Compound	Symmetry	Theory	Remark	Result
LiNbO3-type zinc metagermanate	-	r2SCAN	-	P$_{s}$ 52.4 μC cm⁻²; switching energy barrier ΔE (upper limit) 13.5 meV atom⁻¹; upper limit on the depth of the polar energy well 13.5 meV atom⁻¹; upper bound on the theoretical polarization switching field 6.7 MV/cm; nonpolar reference energy per atom above the polar state 13.5 meV atom⁻¹
NiMnV$_{2}$O$_{7}$ (nickel manganese vanadium oxide)	C2	r²SCAN+U	without LO-TO splitting	top zone-centre optical mode 904 cm⁻¹
ScAl$_{3}$ (scandium trialuminide)	R-3m	r2SCAN	-	T$_{c}$ (μ* = 0.10) 0.00 K; T$_{c}$ (μ* = 0.16) 0.00 K
ErCu2Ge2	I4/mmm	r2SCAN	without LO-TO splitting	top zone-centre optical mode 276 cm⁻¹